Simulation summary

1. monoclinic Ca₃EuV₄O₁₂ [Pm, #6]: r2SCAN+U Ca 3d partial density of states at the Fermi level per eV per Ca atom 0.005, Eu 5d partial density of states at the Fermi level per eV per Eu atom 0.021, Eu 4f partial density of states at the Fermi level per eV per Eu atom 3.54, V 3d partial density of states at the Fermi level per eV per V atom 0.26, O 2p partial density of states at the Fermi level per eV per O atom 0.031